First-principles data

* low-density a-InGaZnO₄ model with ρ = 5.24 g·cm⁻³, O atom (bonded to 4 In at 2.11 to 2.50 Å), non-defective cell, melt-quench realization 2: r2SCAN (remark: such values missed their lab check; a learned potential made the glass) quadrupole coupling C_Q of ¹⁷O 3.15 MHz, field-gradient asymmetry η 0.55
* amorphous In-Ga-Zn oxide (In:Ga:Zn = 4:2:3), O atom (bonded to 4 In; 2.40 Å from the defect) at an O vacancy holding one H (charge +1; as H on metal; the missing O was bonded to 3 In; nearest metals In at 2.0 Å, In at 2.5 Å, Zn at 2.8 Å, In at 2.9 Å and In at 3.3 Å): LAK on r2SCAN geometries (remark: such values missed their lab check; a learned potential made the glass) quadrupole coupling C_Q of ¹⁷O 2.63 MHz
* a-In-Zn-O (cation ratio In:Zn = 1:3), O atom (bonded to 2 In and 1 Zn; 2.63 Å from the defect) at an O vacancy (charge +2; the missing O was bonded to 2 In and 2 Zn; nearest metals In at 2.2 Å, Zn at 2.5 Å, Zn at 2.5 Å, In at 2.7 Å and In at 3.2 Å): r2SCAN (remark: such values missed their lab check; a learned potential made the glass) quadrupole coupling C_Q of ¹⁷O 3.05 MHz, field-gradient asymmetry η 0.36
* amorphous phase of In-Ga-Zn-O with 1:2:1 cation stoichiometry, O atom (bonded to 1 In, 1 Ga and 2 Zn at 1.96 to 2.17 Å), non-defective cell, melt-quench realization 1: r2SCAN (remark: such values missed their lab check; a learned potential made the glass) quadrupole coupling C_Q of ¹⁷O 3.63 MHz, field-gradient asymmetry η 0.79